Calculated properties

formula & symmetry & functional & remark & Rb$_{2}$FCl–K$_{2}$FCl mixing energy (Pma2 endmembers as reference) [meV atom⁻¹] \\
\hline
K3RbF2Cl2 & Pm & DFT (r2SCAN) & doubtful: it includes the strain energy of another functional's geometry & -10.22 \\